According to rev-vdW-DF2, the dissociation of Si3H8* into SiH3SiH2SiH2* and H* on the Si-terminated C54 TiSi2(111) surface precovered with 10.3 Cl atoms/nm² (1.36 nm² cell) (remark: this method missed its lab check on clean surfaces' barriers; the layer has a lower arrangement that the search missed; the surface itself rearranges; counts from the reactant's rearranged layer; the top may be too high, as its layer is in a higher form than the reactant's; may include a further rebuilding of the surface; it binds differently on the clean surface) has a change in apparent activation energy relative to the clean surface, both measured from the gas phase of 2.24 eV.
According to r2SCAN-D4//PBE0-D3(BJ), the gas-phase reaction BCl2(NH2) → BCl(NH2) + Cl (remark: not checked against measurements) has a DH_298 (bond dissociation enthalpy) of 490.5 kJ mol⁻¹.
According to HSE06 hybrid DFT, the vacancy-H pair (V_Ga–H_i) in GaAs (gallium arsenide) (charge 0, spin 1, about Cs symmetry, nucleus: As with 4 Ga at 2.45 to 2.47 Å, 4.04 Å from the atom with the most spin, mean of 2 alike) (remark: the ground state is unsure; the isotropic part lacks core polarization; in a test radical the isotropic part was over 25% off the all-electron value) has an arsenic-75 hyperfine tensor eigenvalue with the smallest absolute value of -1.27 MHz, an arsenic-75 hyperfine tensor eigenvalue with the middle absolute value of -1.59 MHz and a ⁷⁵As A-tensor principal value A3 (ordered by increasing magnitude) of 23.2 MHz.
According to HSE06 hybrid DFT, a Si vacancy with added 2 H near the interface of SiO2 on Si(001) (model 3) (3.4 Å into the Si from interface 1) (remark: one site in one model; a nearby site is lower; a lower state of another sort isn't counted; includes a wider rearrangement of the stack; not checked against measurements) has a binding energy (positive if bound) relative to 2 separate atoms of interstitial H 8.3 Å into the Si (Fermi level at the VBM of Si) of 3.06 eV and a binding energy (positive if bound) relative to 2 separate atoms of interstitial H 8.3 Å into the Si (Fermi level at mid-gap of Si) of 4.17 eV.